{"formula": "H-covered Si(110) with one adatom bound to each topmost Si", "case": "etch step (*Si)(*SiH)2SiH + HF(g) → (*Si)(*SiH)SiHF + *SiH2 (HF breaking the Si-Si chain bond), 1.25 nm² cell", "xc": "HSE06-D3(BJ)//r2SCAN+rVV10 with a CCSD(T) cluster correction", "remark": "r2SCAN+rVV10 missed its lab check on barriers", "activation energy from the adsorbed state [eV]": 2.26, "ΔETS vs. isolated reactants [eV]": 2.16, "reverse barrier height [eV]": 2.34}
{"formula": "a-SiO₂ (1.4 free OH nm⁻²)", "case": "etch step (*O)3Si(OH) + HF(g) → (*O)2SiF(OH) + *OH (HF breaking the Si-O back bond), at the Si that starts bonded to O at 1.62, O at 1.63, O at 1.65 and O at 1.66 Å, whose 1.66 Å bond breaks, 1.45 nm² cell", "xc": "HSE06-D3(BJ)//r2SCAN+rVV10", "remark": "r2SCAN+rVV10 missed its lab check on barriers; one patch of a glass that a learned potential made; one site of one small amorphous model; the surface is metastable, as it has a lower form", "activation energy from the adsorbed state [eV]": 0.79, "ΔETS vs. isolated reactants [eV]": 0.42, "reverse barrier height [eV]": 2.35}